## gas-phase protolysis Ir(EtCp)(CO)2 + HCl → IrCl(CO)2 + EtCpH, EtCpH: 1-ethylcyclopentadiene
ωB97M-V//ωB97X-D3(BJ) results
remark: this method missed its lab check on transition metals' reaction enthalpies
reaction enthalpy at 298 K: 107.4 kJ/mol
Gibbs energy of reaction at 100 °C and 1 bar: 89.9 kJ/mol
Gibbs energy of reaction at 200 °C and 1 bar: 85.1 kJ/mol
Gibbs energy of reaction at 300 °C and 1 bar: 80.5 kJ/mol
Gibbs energy of reaction at 400 °C and 1 bar: 76.0 kJ/mol

## reaction Sc(Me-amd)Cp2* → Sc(Me-amd)(Cp)* + (Cp)* on Al/Sc-terminated Al3Sc(111) precovered with 2.0 (Cp) per nm², 2.03 nm² cell, Me-amd: N,N'-dimethylacetamidinate
harmonic transition-state theory on r2SCAN+rVV10//rev-vdW-DF2 results
remark: the same calculation in rev-vdW-DF2 missed its lab check on clean surfaces' barriers; the path may rise further; only an estimate, as no saddle converged; may be too fast, as any rise to the separated fragments isn't counted
log10 of the forward rate constant in s⁻¹ (200 °C): 3.8
log10 of the forward rate constant in s⁻¹ (300 °C): 5.2
log10 of the forward rate constant in s⁻¹ (400 °C): 6.2

## gold (Au) in No. 225, [100] tensile deformation with full transverse and shear relaxation
DFT-r2SCAN results
remark: past the first instability in r2SCAN
volume change (at 7.5% tensile strain): 1.2 %

## yttrium and tantalum co-doped HfO$_{2}$, antipolar orthorhombic phase (Pbca), at 6.25% and 6.25% of cation sites, respectively, Hf$_{28}$Y$_{2}$Ta$_{2}$O$_{64}$ SQS supercell, one configuration, matched to the polar phase's (001) plane at 0% biaxial strain, own lowest-energy orientation
r2SCAN+rVV10 results
volume per cation site: 32.99 Å³
mean in-plane stress (positive if tensile): -0.6 GPa

## the reaction Mo(CH3NCH2)* → Mo* + CH3NCH2* on Mo/Si-terminated tetragonal MoSi2(110)
harmonic transition-state theory on rev-vdW-DF2 results
remark: this method missed its lab check on barriers; the saddle has no imaginary mode on a rigid slab
log10 of the forward rate constant in s⁻¹ (200 °C): 4.8
log10 of the forward rate constant in s⁻¹ (300 °C): 6.1
log10 of the forward rate constant in s⁻¹ (400 °C): 6.9
log10 of the backward rate constant in s⁻¹ (300 °C, per site at unit coverages): 6.4

## Pt(PF$_{3}$)$_{3}$ + N$_{2}$O → PtO(PF$_{3}$)$_{3}$ + N$_{2}$ (O transfer, gas phase)
transition-state theory with Eckart tunneling on ωB97M-V//ωB97X-D3(BJ) results
remark: this method missed its lab check on rates; needs a change of spin, so may be far slower; a path in another spin may be far faster; strong spin-orbit coupling is left out; a far lower saddle may exist
log10 of the reaction probability per collision (100 °C, triplet path, high-pressure limit): -42.6
log10 of the reaction probability per collision (200 °C, triplet path, high-pressure limit): -34.3
log10 of the reaction probability per collision (300 °C, triplet path, high-pressure limit): -28.9
log10 of the reaction probability per collision (400 °C, triplet path, high-pressure limit): -25.1

## layer of atomically adsorbed Si on θ-CuAl$_{2}$(101) terminated by both Al and Cu, simulation cell of 1.41 nm² in the surface plane
r2SCAN+rVV10//rev-vdW-DF2 results
remark: not checked against measurements; the surface itself rearranges; lies above a mixture of thinner and denser layers in rev-vdW-DF2
mean formation energy per adsorbate (6.4 per nm², against SiH4(g) and H2(g)): -0.17 eV
mean formation energy per adsorbate (8.5 per nm², against SiH4(g) and H2(g)): -0.05 eV

## Cu$_{2}$Al$_{3}$ in No. 164, free-standing (11$\bar{2}$0) slab, 1.23 nm thick,, 6 atomic layers thick, [1$\bar{1}$00] transport direction, T = 300 K
PBEsol on rescaled r2SCAN geometries results
remark: not checked against measurements
ballistic conductance per width: 7.61 G₀/nm
ballistic conductance per cross-sectional area: 0.480 ×10¹⁵ S/m²
ratio to the bulk's ballistic conductance per area: 0.811
ratio to the bulk's conductivity (at the same constant relaxation time): 0.617

## otherwise hydrogen-terminated Si(110) surface, band of the bend of SiH bonded to two Cl and Ge (the higher in wavenumber of 2 such; one mode per cell) at the reacting site after the step SiHCl3(g) → SiHCl2* + Cl* (at two bonded surface atoms (bare Ge and bare Ge)), lateral cell size 1.3 nm²
r2SCAN+rVV10 results
remark: not checked against measurements; the product may have lower forms
infrared intensity (per cell, field normal to the surface): 0.8 km/mol

## ZnO(0001) (wurtzite, hydroxylated, 5.6 bridging OH/nm²), surface Zn atom (bonded to 3 O, and to O of the adsorbate; 1.3 Å below the adsorbate-free surface's top heavy atom) beside intact adsorbed CO, adsorbed at an areal density of 0.92/nm²
PBEsol ΔSCF on r2SCAN+rVV10 geometries results
remark: the slab has an unscreened polarization field; the slab's own field lowers the top's lines by roughly 0.2 eV against the substrate's; a bond of the surface opens
core-level Zn 2p3/2 binding-energy shift (relative to the substrate's own line): 0.40 eV

## the gas-phase dissociation ScH(NEtMe)2⁺ (rearranged) → ScH(NEtMe)⁺ + NEtMe
ωB97M-V//ωB97X-D3(BJ) results
remark: not checked against measurements
dissociation energy at 0 K: 2.19 eV

## Hf-N bond breaking at the oxidized surface of hafnium nitride (modeled by the cluster HfF$_{3}$-NH$_{2}$) by an aqueous F⁻ etchant, 3 added explicit waters, c(etchant) = 1 mol/L, via initial addition of the new group to the metal
PBE0-D3(BJ)/SMD//B3LYP-D4 results
remark: this method missed its lab check; the change with temperature is unreliable; the metal has fewer neighbors than in many solids, so may react far more easily than its film; the metal may hold too few waters; ωB97M-V's barriers on metals are below measured ones
log10 of the Eyring rate per bond in s⁻¹ (80 °C, 1 mol/L of etchant): 4.5

## zircon-type hafnium silicate, Ti substitutional on Hf, charge -2, spin 1, about Cs symmetry, nucleus: Hf with 8 O at 2.06 to 2.36 Å, 3.51 Å from the atom with the most spin
DFT-HSE06 results
remark: hardly checked against measurements for such a metal; the isotropic part lacks core polarization
isotropic ¹⁷⁷Hf hyperfine coupling a: 4.75 MHz
axial ¹⁷⁷Hf hyperfine coupling b (A∥ = a + 2b): -0.12 MHz

## α-cristobalite SiO$_{2}$(101) surface with 4.9 single silanol groups/nm², reaction Zn-O-H* + GaMe3 → Zn-O-GaMe2* + CH4 (next cycle's ligand exchange; following O-H* + ZnMe2 → O-ZnMe* + CH4 and then O-ZnMe* + H2O → O-Zn(OH)* + CH4; the grafted Zn is bonded to one O and one OH of the surface), periodic cell with a 1.63 nm² cross section
r2SCAN+rVV10 results
remark: this method missed its lab check on barriers; a higher saddle may lie on the way; a lower path may exist
activation barrier (from the adsorbed state): 1.11 eV
transition-state energy (relative to the separated reactants): -0.02 eV
reverse barrier (from the adsorbed products): 1.38 eV

## iridium monosilicide (IrSi) in No. 62, He bound to the Si vacancy, He coordinated by 6 Ir and 2 Si, vacancy formation energy included, He referenced to He gas and removed Si to elemental Si
RPBE on rescaled r2SCAN geometries results
remark: not checked against measurements
solution energy (without zero-point energy): 4.89 eV
solution energy (with zero-point energy from r2SCAN): 4.96 eV

## gas-phase proton-transfer reaction Nb(CH$_{3}$)$_{3}$Cl$_{2}$ + HI → Nb(CH$_{3}$)$_{2}$Cl$_{2}$I + CH$_{4}$
transition-state theory with Eckart tunneling on PW6B95-D3(BJ)//ωB97X-D3(BJ) results
remark: the same calculation in ωB97M-V missed its lab check on rates
log10 of the rate constant in cm³ molecule⁻¹ s⁻¹ (100 °C, high-pressure limit): -18.7
log10 of the rate constant in cm³ molecule⁻¹ s⁻¹ (200 °C, high-pressure limit): -17.6
log10 of the rate constant in cm³ molecule⁻¹ s⁻¹ (300 °C, high-pressure limit): -16.8
log10 of the rate constant in cm³ molecule⁻¹ s⁻¹ (400 °C, high-pressure limit): -16.3

## 4H-silicon carbide, F–Cl defect pair (F$_{i}$–Cl$_{C}$), at the k site of C, total magnetic moment 0 μ_B for q = +2 and 1 μ_B for q = +1
DFT-r2SCAN results
remark: such values missed their lab check
emission width at 0 K (electron capture at charge +2): 0.28 eV
emission width at 0 K (hole capture at charge +1): 0.44 eV

## HfO$_{2}$/Si(001), Si atom (bonded to 3 Si at 2.31 to 2.36 Å and 1 Sb at 2.62 Å; bonded to the added Sb; 2.0 Å into the Si from the interface) at a Si dangling bond (backed by two Si and one O) with Sb in place of the Si (charge 0; 0.1 Å into the Si from the interface) in a stack
r2SCAN ΔSCF on HSE06 geometries results
remark: atoms' shifts narrowly missed their lab check; one small model of the interface; the frozen core made Si's shifts 12% too large in test molecules
core-level Si 2p binding-energy shift (relative to the same atom without the defect): 0.12 eV

## interstitial O near the interface of Al2O3 on GaN(0001), 3.8 Å into the amorphous Al2O3 from interface 1, the Ga face, (0001), of GaN against Al2O3, bonded to 2 Al + 1 Ga at charge 0, bonded to 2 Al + 1 Ga at charge -2, Fermi level at the VBM of GaN, against O2 molecules
DFT-r2SCAN results
remark: one site in one model; the defect moves or rebonds away from this site; not checked against measurements
formation energy (charge 0): 0.50 eV
formation energy (charge -1): 1.04 eV

## near-interface Ga dangling bond (three N neighbours) with an extra H, SiO$_{2}$ on GaN(1$\bar{1}$00), in the GaN, 0.7 Å away from interface 2
DFT-r2SCAN results
remark: one site in one model; a lower structure may be missing; not checked against measurements
binding energy (positive if bound) relative to a free H atom (Fermi level at mid-gap of GaN): 2.27 eV
binding energy (positive if bound) relative to a free H atom (Fermi level at the CBM of GaN): 3.32 eV

## (100)-oriented Si$_{0.5}$Ge$_{0.5}$ with a 2×1 surface whose dimer atoms each carry one H, etch step (*Ge)2(*SiH)Ge• + CHF3(g) → (*Ge)2(*SiH)GeF + CHF2(g) (the dangling bond taking F from CHF3), periodic slab with a lateral area of 1.22 nm²
RPBE//r2SCAN+rVV10 results
remark: not checked against measurements; one random arrangement of the alloy
adsorption energy before reaction (negative if bound): 0.16 eV
reaction energy (from the separated reactants to the separated products): 0.60 eV
reaction energy (from the separated reactants to the adsorbed products, before desorption): 0.81 eV
desorption energy of the gaseous product: -0.21 eV

## periclase (magnesium oxide), Re substitutional on Mg, charge +1, spin 1, about D4h symmetry, nucleus: Re with 6 O at 2.06 to 2.13 Å, part of the defect and with the most spin
r2SCAN on HSE06 geometries results
remark: transition-metal guests' couplings missed their lab check; the orbital term is left out, and may be large
axial ¹⁸⁷Re hyperfine coupling b (A∥ = a + 2b): 107 MHz

## amorphous indium gallium oxide with an atomic In:Ga ratio of 1:2, O atom (bonded to 3 Ga; 3.44 Å from the defect) at an O vacancy (charge 0; the missing O was bonded to 1 In and 2 Ga; nearest metals In at 1.7 Å, Ga at 1.8 Å, Ga at 2.8 Å, Ga at 3.1 Å and In at 3.3 Å)
HSE06 on r2SCAN geometries results
remark: such values missed their lab check; a learned potential made the glass; includes a lasting rearrangement of the glass
quadrupole coupling C_Q of ¹⁷O: 6.19 MHz

## gallium phosphide (GaP) in No. 186, wurtzite-type crystal structure
RPBE results
lattice constant a: 3.917 Å
lattice constant c: 6.450 Å

## Ti2CN in I41/amd, La migration by the vacancy mechanism, an ordered alloy, on Ti's site, paired with a vacancy of Ti
DFT-r2SCAN results
Bader charge of La (at the transition state): 1.57 e
magnetic moment of La (at the transition state): 0 μB
relaxation volume (at the transition state): 22.9 Å³
shortest La-N distance (at the transition state): 2.27 Å
shortest La-C distance (at the transition state): 2.33 Å

## W substituting for Cu at the coincidence interface of Al-terminated θ-CuAl2(001) with N-terminated WC-type TaN(0001), substituting for Cu 2.5 Å from the interface plane, one solute atom per 1.08 nm², matched at 3:15 surface cells, rotated by 15°, TaN strained by 0.1% and -3.7%
DFT-r2SCAN results
remark: not checked against measurements; an idealized interface, with no sites tried inside the TaN
segregation energy from a substitutional site in bulk CuAl2 (negative if bound): -0.66 eV

## (OH + H)/GaAs(110) at full coverage (one OH atop each surface Ga, one H atop each surface As), band of the torsion of OH bonded to Ga (mixed with the skeletal bend at Mo bonded to Cl and three O; the 3rd highest in wavenumber of 3 such; one mode per cell) at the reacting site after the step O-H* + MoO2Cl2 → O-MoO2Cl* + HCl, lateral cell size 1.4 nm²
rev-vdW-DF2 results
remark: the product may have lower forms; less sure, as it couples to atoms that were held
harmonic wavenumber: 309 cm-1

## amorphous indium gallium oxide with an atomic In:Ga ratio of 3:1, In atom (with a share of the trapped electrons; neighbours O at 2.10, 2.15 and 2.24 Å; nearest metal In at 2.95 Å; 3.26 Å from the defect) at interstitial H (charge -1; as a hydroxyl; nearest metals Ga at 2.3 Å, In at 2.7 Å, In at 2.8 Å, In at 2.9 Å and In at 3.1 Å)
HSE06 ΔSCF on r2SCAN geometries results
remark: not checked against measurements; a learned potential made the glass; metals trap two of the electrons, and in HSE06 such forms are almost never as stable as charge +1; includes a lasting rearrangement of the glass; without the cell's charged background, about 0.2 eV higher per unit of positive charge
core-level In 3d binding-energy shift (relative to its element's mean in the defect-free film): -0.17 eV

## Rh in Fm-3m, kink in the step along [1-10] on the (110) surface, unreconstructed, from the vicinal (15 17 -3) surface with kinks 8.0 Å apart and terraces 10.1 Å wide, for the Rh atom with 10 neighbours within 3.20 Å
DFT-PBEsol results
outward displacement from the bulk site (normal to the vicinal surface): 0.01 Å
mean change in its bond lengths from the bulk: -0.6 %
centre of its occupied d states (relative to the Fermi level): -2.79 eV

## Si–O bond cleavage in Si(OH)$_{3}$-OH by H2O in the aqueous phase, microsolvated by 2 additional waters, in pure water, associative channel
DLPNO-CCSD(T)/CBS//B3LYP-D4 plus ωB97M-V/SMD solvation results
remark: this method missed its lab check
Gibbs energy barrier at 25 °C (largest rise from the reactants or any minimum reached first): 107.2 kJ/mol
log10 of the Eyring rate per bond in s⁻¹ (25 °C, in pure water): -6.0

## a-GeSe$_{2}$, reaction Ge-Se + HBr → Ge-Br + H-Se of one molecule with one Ge-Se bond, attack at the Ge of one GeSe3 unit, 2.65 Å bond taken as typical, leaving Se shared by 3 Ge at 97° and 105° to this bond
r2SCAN+rVV10 results
remark: this method missed its lab check on reaction energies; a learned potential made the glass; the attacked bond doesn't fully break
free energy of reaction (each gas at 1 bar, 25 °C): 1.16 eV
free energy of reaction (each gas at 1 bar, 400 °C): 1.68 eV
free energy of reaction (each gas at 1 bar, 900 °C): 2.34 eV

## bixbyite indium oxide, Sc–vacancy pair moving on the In sublattice, path: the lowest for long-range travel, charge -3
DFT-PBEsol results
remark: a rival form or path lies close; not checked against measurements
migration volume (positive if pressure raises the barrier): 1.7 Å³
slope of the migration barrier with tensile biaxial strain in the (001) plane (minimum over orientations): -105 meV/%
slope of the migration barrier with tensile biaxial strain in the (001) plane (maximum over orientations): 109 meV/%
slope of the migration barrier with tensile strain under uniaxial stress along [110] (minimum over orientations): -39 meV/%
slope of the migration barrier with tensile strain under uniaxial stress along [110] (maximum over orientations): 60 meV/%